First-principles data

Si3Ge (P-4m2) with P on 6.25% of the Ge sites (7.5×10²⁰ cm⁻³), ordered alloy, periodic array of neutral dopants, at the undoped r2SCAN lattice, no spin-orbit coupling by LAK on r²SCAN geometries (remark: the same calculation in HSE06 missed its lab check) => Drude effective mass of the dopant-free host with as many conduction electrons, modelled with rigid bands 0.456 m_0, unscreened plasma energy of the undoped host in the rigid-band approximation at the same electron concentration 1.51 eV
amorphous SiO2 with 4.1 OH per nm², reaction C2H3O2* + NH3 → AcOH + NH2* at a full inhibitor layer of acetic acid (bound by AcOH + OH* → C2H3O2* + H2O; 3.4 per nm²), 1.45 nm² cell, gas at 10 Pa by transition-state theory on ωB97M-V//r²SCAN+rVV10 (remark: r2SCAN+rVV10 missed its lab check on layers' densities and losses; a higher saddle may lie on the way; one patch of a glass that a learned potential made; the slab has a lower form) => Arrhenius activation energy referenced to the adsorbed state at 250 °C 0.79 eV, log10(k/s⁻¹) from the adsorbed state at 250 °C 3.4, log10 of the back-reaction rate constant in s⁻¹ at 250 °C 7.0, log10 of the reaction probability per surface collision at 250 °C -8.5
iodine transfer from adsorbed SiBr2I2 to the Si-terminated (10-11) surface of hexagonal MoSi2 to form adsorbed SiBr2I by rev-vdW-DF2 (remark: not checked against measurements; the surface itself rearranges) => reaction energy at infinite separation of the adsorbed species -1.45 eV
ring-closed CH2CH2CHCHCH adsorbed on the aluminum-terminated (110) face of Al3Ta by r²SCAN+rVV10//rev-vdW-DF2 (remark: the same calculation in rev-vdW-DF2 missed its lab check) => formation energy with CH4(g) and H2(g) as reference states 5.01 eV
reactant adduct in the vapor-phase ligand-exchange step IrF6 + BH3 → IrHF5 + BH2F, total spin 3/2 by PBE0-D3(BJ)//ωB97X-D3(BJ) (remark: not checked against measurements; strong spin-orbit coupling is left out) => relative enthalpy ΔH at 298 K (isolated reactants taken as zero) -81.8 kJ/mol
Cu(111) (clean surface), HfI4 adsorbed on a full inhibitor layer of acetic acid (bound by AcOH → C2H3O2* + ½ H2; 6.7 per nm²), 1.48 nm² supercell, gas pressure 10 Pa by transition-state theory on r²SCAN+rVV10 (remark: not checked against measurements; with estimated vibrations) => log₁₀ of the equilibrium fractional surface coverage of the undissociated molecule at 250 °C, reactions excluded -10.6
reaction Ta(NH3)Cp(CO)2* → Ta(NH3)Cp(CO)* + CO* on N-terminated ε-TaN(10-11) by RPBE//rev-vdW-DF2 (remark: this method puts whole depositions too far uphill; a bond is so stretched that an adsorbate may be little more than its pieces; a pose with a barely broken bond is lower) => reaction energy at infinite separation of the adsorbed species 0.20 eV
pristine TiN(100), reaction [C6H6N]* + Ru(dmbd)(CO)3 → [C6H6N]Ru(dmbd)(CO)2* + CO (Ru(dmbd)(CO)3 = tricarbonyl(2,3-dimethylbutadiene)ruthenium) at a full inhibitor layer of aniline (bound by aniline → C6H6N* + ½ H2; 4.5 per nm²), less one molecule per cell,, 1.78 nm² periodic slab model by r²SCAN+rVV10 (remark: not checked against measurements; an unconfirmed saddle) => saddle-point energy relative to the isolated reactants 1.76 eV, energy barrier with respect to the adsorbed state 2.30 eV
2H-AlN, N-on-Al antisite, charge -2, spin 1, about Cs symmetry, nucleus: Al with 4 N at 1.88 to 1.89 Å, 4.47 Å from the atom with the most spin, mean of 2 alike by HSE06 => quadrupole coupling constant CQ(²⁷Al) -0.80 MHz, EFG asymmetry (Vxx − Vyy)/Vzz 0.75, spin density integrated over the atom's Voronoi cell 0.002 electrons, l = 1 component of the spin population in the atom's PAW sphere 0.001 electrons
hydroxylated tetragonal SrTiO3(001), SrO-ended, with 3.3 OH that bridge two Sr and 3.3 lattice OH per nm², etch step *Sr + *OH + HF(g) + H2O(g) → *Sr-F + H2O(g) + H2O(g) (HF turning OH into H2O, with H2O as the proton's relay, with its F going to Sr), 1.21 nm² cell by rev-vdW-DF2//r²SCAN+rVV10 (remark: not checked against measurements; the surface is metastable, as it has a lower form) => ΔEco-ads of the two molecules prior to reaction (negative means binding) -1.49 eV, ΔE_rxn (separated reactants → separated products) -0.75 eV, reaction energy to the adsorbed products, referenced to the separated reactants, excluding desorption -2.23 eV, desorption energy (E_des) of both product molecules 1.48 eV
adsorbate-free Pt(111), one impact of a neutral 6.8 eV Xe atom, incident axis tilted 30° from the surface normal, two top-layer Pt atoms 0.83 and 1.94 Å off axis, slab T = 0 K, depth from the top host atom (+ below, − above) by r²SCAN molecular dynamics (remark: one trajectory, not a mean) => distance of the incident particle from the nearest target atom 126.4 fs into the simulation 2.52 Å, distance of the incident particle from the nearest target atom 162.4 fs into the simulation 2.90 Å, distance of the incident particle from the nearest target atom 198.4 fs into the simulation 3.20 Å, distance of the incident particle from the nearest target atom 234.4 fs into the simulation 3.58 Å, distance of the incident particle from the nearest target atom 270.4 fs into the simulation 4.02 Å, distance of the incident particle from the nearest target atom 306.4 fs into the simulation 4.49 Å
a free-standing (001) film of 5 cation layers cut from brookite (Pbca) TiO2, indexed on a 9.2 × 5.4 × 5.1 Å cell, bare by r²SCAN on r²SCAN+rVV10 geometries (remark: not checked against measurements) => surface formation energy (mean of both faces) 1.15 J m-2, magnitude of the vacuum-level step across the film 0.00 eV
gas-phase conversion of MoO2Cl2 to MoO2(NH2NH)Cl via protonolysis by N2H4 with release of HCl by ωB97X-D3(BJ) => reaction entropy change ΔS at 298 K and a pressure of 1 bar -15.8 J/(mol K), zero-point energy difference (products minus reactants) -11.7 kJ/mol
MoOF adsorbed on Mo(110) with an O precoverage of 6.2 nm⁻², periodic surface cell of 1.12 square nanometres by rev-vdW-DF2 (remark: this method missed its lab check on clean surfaces; the layer rearranges into a higher form than its reference, and a lower one may exist) => adsorption energy E_ads (negative = bound) -4.79 eV, change in adsorbate binding energy from the clean surface (positive = weakened, negative = strengthened) 0.81 eV
tetragonal (P4mm) BaTiO3(001) sandwiched between NiO2-terminated LaNiO3(001) electrodes under short-circuit conditions, 17 cation planes thick, ending in BaO, cubic perovskite LaNiO3 strained to fit the film, abrupt single-domain model, planes counted from the interface that the polarization points away from by r²SCAN+rVV10 (remark: not checked against measurements) => out-of-plane polar cation–anion displacement in cation layer 13 0.07 Å, out-of-plane polar cation–anion displacement in cation layer 14 0.09 Å, out-of-plane polar cation–anion displacement in cation layer 15 0.07 Å, out-of-plane polar cation–anion displacement in cation layer 16 0.09 Å, out-of-plane polar cation–anion displacement in cation layer 17 0.10 Å
h-BN-like ZnO with 33.3% Be substitution on the cation sublattice, layers constrained to be planar, fully relaxed Zn32Be16O48 supercell, one special quasi-random structure by LDA (remark: the same calculation in HSE06 missed its lab check) => computed energy band gap (counting any defect levels) 2.01 eV